Computed values

transition state in the aqueous cleavage of the Ge-H bond of GeH(GeH3)2-H (a cluster model of germanium) by F⁻, 6 further explicit waters, etchant at 1 mol/L, direct path with no adduct; at this point: Ge-F forms, Ge-H breaks and H transfer by ωB97M-V/SMD//B3LYP-D4 -> Ge-H Wiberg bond order (bond to the leaving group) 0.20, intrinsic atomic orbital charge on the central Ge 0.51 e, intrinsic atomic orbital charge on the leaving H -0.23 e, Ge-F Wiberg bond order (forming bond) 0.43
transition state in the aqueous oxidation of the Ge-H bond of GeH(GeH3)2-H (a cluster model of germanium) by H2O2 with HCl, 3 further explicit waters, etchant at 1 mol/L, its parts already together, one-step oxidation; at this point: Ge-O forms, H-O forms, Ge-H breaks and O-O breaks by ωB97M-V/SMD//B3LYP-D4 -> Ge-H Wiberg bond order (bond to the leaving group) 0.71, intrinsic atomic orbital charge on the central Ge 0.20 e, intrinsic atomic orbital charge on the leaving H -0.01 e, Ge-O Wiberg bond order (forming bond) 0.10
intermediate in the aqueous oxidation of the Ge-H bond of GeH(GeH3)F-H (a cluster model of germanium) by HO2⁻, 3 further explicit waters, etchant at 1 mol/L, multistep oxidation; at this point: adduct by ωB97M-V/SMD//B3LYP-D4 -> Ge-H Wiberg bond order (bond to the leaving group) 0.93, intrinsic atomic orbital charge on the central Ge 0.71 e, intrinsic atomic orbital charge on the leaving H -0.11 e, Ge-O Wiberg bond order (new bond) 0.45
second transition state in the aqueous cleavage of the Ge-H bond of Ge(SiH3)2F-H (a cluster model of SiGe) by F⁻, 3 further explicit waters, etchant at 1 mol/L, associative path; at this point: Ge-F forms, Ge-H breaks and 2 H transfers by ωB97M-V/SMD//B3LYP-D4 -> Ge-H Wiberg bond order (bond to the leaving group) 0.29, intrinsic atomic orbital charge on the central Ge 0.79 e, intrinsic atomic orbital charge on the leaving H -0.26 e